formula, space group, system, theory, average electron effective mass [m0]
Sr5N2Se2, "C2/m, No. 12", at a pressure of 4 GPa, LDA, 0.23